polar orthorhombic (Pca21) ZrO2 with Mg on 3.12% of the cation sites and Nb on 6.25% of the cation sites, stress-free, one quasi-random Zr29Nb2MgO64 cell, uniform polarization reversal with the polar and spacer layers swapping roles; GGA-PBEsol (remark: not checked against measurements); energy of the reversed state relative to the start, with the dopants left in place: -1.6 meV per formula unit; spontaneous polarization (half the charge switched along c): 54.1 μC/cm²
Hf0.5Zr0.5O2:Sc (Pca2₁, 12.5% cation-site substitution, 3.12% of O sites vacant for charge balance), (001) film at +2% biaxial strain, one quasi-random Hf14Zr14Sc4O62 cell, uniform polarization reversal with oxygen crossing the cation planes, through Pbcm; GGA-PBEsol (remark: not checked against measurements); energy of the reversed state relative to the start, with the dopants left in place: 11.9 meV per formula unit; spontaneous polarization (half the charge switched along c): 75.3 μC/cm²
polar orthorhombic (Pca21) HfO2 with Al on 12.5% of the cation sites and compensating vacancies on 3.12% of the O sites, (001) film at -2% biaxial strain, one quasi-random Hf28Al4O62 cell, uniform polarization reversal through the tetragonal structure; GGA-PBEsol (remark: not checked against measurements; a more distorted form of the stress-free polar phase is lower); energy of the reversed state relative to the start, with the dopants left in place: 14.5 meV per formula unit; spontaneous polarization (half the charge switched along c): 39.5 μC/cm²
polar orthorhombic (Pca21) Hf0.5Zr0.5O2 with Sr on 6.25% of the cation sites and Ta on 12.5% of the cation sites, stress-free, one quasi-random Hf13Zr13Ta4Sr2O64 cell, uniform polarization reversal with the polar and spacer layers swapping roles; LDA (remark: not checked against measurements); energy of the reversed state relative to the start, with the dopants left in place: 5.4 meV per formula unit; spontaneous polarization (half the charge switched along c): 53.2 μC/cm²
Hf0.5Zr0.5O2:Zn (Pca2₁, 3.12% cation-site substitution, 1.56% of O sites vacant for charge balance), (001) film at +2% biaxial strain, one quasi-random Zr16Hf15ZnO63 cell, uniform polarization reversal with the polar and spacer layers swapping roles; r²SCAN+rVV10 (remark: not checked against measurements); energy of the reversed state relative to the start, with the dopants left in place: 10.3 meV per formula unit; spontaneous polarization (half the charge switched along c): 42.8 μC/cm²
Hf0.5Zr0.5O2:Be (Pca2₁, 3.12% cation-site substitution, 1.56% of O sites vacant for charge balance), (111) film at +2% biaxial strain, one quasi-random Zr16Hf15BeO63 cell, uniform polarization reversal with the polar and spacer layers swapping roles; r²SCAN+rVV10 (remark: not checked against measurements); energy of the reversed state relative to the start, with the dopants left in place: 0.0 meV per formula unit; spontaneous polarization (half the charge switched along c): 41.8 μC/cm²; spontaneous polarization (normal to the film): 23.7 μC/cm²
polar orthorhombic (Pca21) HfO2 with Mg on 3.12% of the cation sites and Mo on 3.12% of the cation sites, stress-free, one quasi-random Hf30MgMoO64 cell, uniform polarization reversal with the polar and spacer layers swapping roles; GGA-PBEsol (remark: not checked against measurements); energy of the reversed state relative to the start, with the dopants left in place: -0.8 meV per formula unit; spontaneous polarization (half the charge switched along c): 53.6 μC/cm²
Hf0.5Zr0.5O2:Lu (Pca2₁, 6.25% cation-site substitution, 1.56% of O sites vacant for charge balance), (001) film at +2% biaxial strain, one quasi-random Hf15Zr15Lu2O63 cell, uniform polarization reversal through the tetragonal structure; GGA-PBEsol (remark: not checked against measurements; the tetragonal structure is no minimum here, so the path may pass by others); energy of the reversed state relative to the start, with the dopants left in place: 9.2 meV per formula unit; spontaneous polarization (half the charge switched along c): 43.4 μC/cm²
ZrO2 (polar orthorhombic, Pca2_1) with Sc on 6.25% of cation sites and O-site vacancies of which 1.56% of O sites are compensating and 3.12% uncompensated, stress-free, one quasi-random Zr30Sc2O61 cell, uniform polarization reversal with the polar and spacer layers swapping roles; r²SCAN (remark: not checked against measurements); energy of the reversed state relative to the start, with the dopants left in place: 19.3 meV per formula unit
Ce-substituted Pca2₁ HfO2, 12.5% of cation sites, (001) film at +2% biaxial strain, one quasi-random Hf28Ce4O64 cell, uniform polarization reversal with the polar and spacer layers swapping roles; r²SCAN+rVV10 (remark: not checked against measurements); energy of the reversed state relative to the start, with the dopants left in place: 5.1 meV per formula unit; spontaneous polarization (half the charge switched along c): 41.9 μC/cm²
polar orthorhombic (Pca21) Hf0.5Zr0.5O2 with Sc on 6.25% of the cation sites and W on 3.12% of the cation sites, stress-free, one quasi-random Zr15Hf14Sc2WO64 cell, uniform polarization reversal with the polar and spacer layers swapping roles; r²SCAN (remark: not checked against measurements); energy of the reversed state relative to the start, with the dopants left in place: 1.8 meV per formula unit; spontaneous polarization (half the charge switched along c): 51.2 μC/cm²
polar orthorhombic (Pca21) HfO2 with Y on 6.25% of the cation sites and compensating vacancies on 1.56% of the O sites, (111) film at +2% biaxial strain, one quasi-random Hf30Y2O63 cell, uniform polarization reversal with the polar and spacer layers swapping roles; r²SCAN+rVV10 (remark: not checked against measurements); energy of the reversed state relative to the start, with the dopants left in place: 10.1 meV per formula unit; spontaneous polarization (half the charge switched along c): 42.7 μC/cm²; spontaneous polarization (normal to the film): 24.3 μC/cm²